Computed values

LaCo2B2 [I4/mmm, #139] by phonons alone in r2SCAN, at 300 K → mean free path of electrons at 300 K in r2SCAN, with any correction for spin-orbit coupling 6.9 nm, phonon-limited resistivity at 300 K in r2SCAN, with any correction for spin-orbit coupling 23.23 μΩ cm
TmCuIn2 [I4/mmm] by phonons alone in r2SCAN, at 300 K → mean free path of electrons at 300 K in r2SCAN, with any correction for spin-orbit coupling 13.7 nm, phonon-limited resistivity at 300 K 13.38 μΩ cm
PdSbSe [P213] by the Boltzmann equation for a metal (on r2SCAN's electron-phonon coupling, with PBEsol's spin-orbit correction) → mean free path of electrons at 300 K in r2SCAN, with any correction for spin-orbit coupling 8.8 nm, phonon-limited resistivity at 300 K in r2SCAN, with any correction for spin-orbit coupling 47.38 μΩ cm, resistivity at 300 K of a square wire 8 nm wide in r2SCAN, with any correction for spin-orbit coupling 96.5 μΩ cm, Drude lifetime of the electrons at 300 K 12.39 fs, ratio of the highest to the lowest resistivity by direction in r2SCAN, with any correction for spin-orbit coupling 1.00, phonon-limited resistivity at 300 K along the best direction in r2SCAN, with any correction for spin-orbit coupling 47.38 μΩ cm
MgPt7 [Fm-3m, #225] by the Boltzmann equation for a metal (on r2SCAN's electron-phonon coupling, with PBEsol's spin-orbit correction) → mean free path of electrons at 300 K in r2SCAN, with any correction for spin-orbit coupling 5.4 nm, phonon-limited resistivity at 300 K in r2SCAN, with any correction for spin-orbit coupling 16.64 μΩ cm, resistivity at 300 K of a square wire 8 nm wide in r2SCAN, with any correction for spin-orbit coupling 26.6 μΩ cm, Drude lifetime of the electrons at 300 K 9.1 fs, ratio of the highest to the lowest resistivity by direction in r2SCAN, with any correction for spin-orbit coupling 1.00, phonon-limited resistivity at 300 K along the best direction in r2SCAN, with any correction for spin-orbit coupling 16.64 μΩ cm
La8Ge5Se [I-4, #82] by phonons alone in r2SCAN, at 300 K → mean free path of electrons at 300 K in r2SCAN, with any correction for spin-orbit coupling 1.2 nm, phonon-limited resistivity at 300 K in r2SCAN, with any correction for spin-orbit coupling 305.55 μΩ cm
NiAuSn2 [P-3m1, #164] by the Boltzmann equation for a metal (on r2SCAN's electron-phonon coupling, with PBEsol's spin-orbit correction) → mean free path of electrons at 300 K in r2SCAN, with any correction for spin-orbit coupling 10.9 nm, phonon-limited resistivity at 300 K in r2SCAN, with any correction for spin-orbit coupling 11.75 μΩ cm, resistivity at 300 K of a square wire 8 nm wide in r2SCAN, with any correction for spin-orbit coupling 21.2 μΩ cm, Drude lifetime of the electrons at 300 K 10.7 fs, ratio of the highest to the lowest resistivity by direction in r2SCAN, with any correction for spin-orbit coupling 2.34, phonon-limited resistivity at 300 K along the best direction in r2SCAN, with any correction for spin-orbit coupling 9.51 μΩ cm
cubic ZrAl3 by phonons alone in r2SCAN, at 300 K → mean free path of electrons at 300 K in r2SCAN, with any correction for spin-orbit coupling 10.3 nm, phonon-limited resistivity at 300 K in r2SCAN, with any correction for spin-orbit coupling 9.93 μΩ cm
ScZrN [P-6m2] by phonons alone in r2SCAN, at 300 K → mean free path of electrons at 300 K in r2SCAN, with any correction for spin-orbit coupling 10.0 nm, phonon-limited resistivity at 300 K 48.06 μΩ cm